According to r2SCAN meta-GGA, the potassium barium phosphate(001) surface (Pnma) (top layer Ba, then 2 O) has a specific surface energy of 0.59 J/m^2.

According to r2SCAN meta-GGA, the Y₅Zn₄Al(110) surface (P4/mmm) (top layer Y₅Zn₄Al, then Y₅Zn₄Al) has a specific surface energy of 1.18 J/m^2.

According to r2SCAN meta-GGA, the manganese aluminum(001) surface (Pmma) (top layer Al, then 2 Mn) has a specific surface energy of 1.63 J/m^2.

At the r2SCAN+rVV10 level, the β-vanadium pentoxide(102̄) surface (P2₁/m) (top layer a half-occupied layer of O, then O (out of VO), O, V, V (out of VO), a half-occupied layer of O and O) shows a specific surface energy of 0.40 J/m^2.

At the r2SCAN meta-GGA level, the (001) surface of BaIn4 (I4/mmm) (ending in half a plane of Ba over In) shows a specific surface energy of 0.68 J/m^2.

According to r2SCAN meta-GGA, the Ba₄SrCa₄(100) surface (I4/mmm) (top layer Ba, then 2 Ca) has a specific surface energy of 0.43 J/m^2.

At the r2SCAN+U level, the Mn₂Nb₂O₇(010) surface (C2/m) (top layer Mn, then 2 O) shows a specific surface energy of 0.68 J/m^2.

According to r2SCAN meta-GGA, the LaPdAuGe₂(001) surface (P4/nmm) (top layer a half-occupied layer of Au, then Ge) has a specific surface energy of 1.15 J/m^2.

At the r2SCAN meta-GGA level, the PuGa₂(101̄1) surface (P6/mmm) (top layer Ga, then Pu) shows a specific surface energy of 0.97 J/m^2.

At the r2SCAN+U level, the BaW₂O₆(021) surface (C2/m) (top layer 2 O, then W) shows a specific surface energy of 0.65 J/m^2.

At the r2SCAN+U level, the monoclinic Sr₂MnMoO₆(101̄) surface (top layer O, then O and O) shows a specific surface energy of 1.17 J/m^2.

According to r2SCAN meta-GGA, the Zn₂InTaN₄(120) surface (Pmn2₁) (top layer ZnN, then In, N and ZnN) has a specific surface energy of 1.17 J/m^2.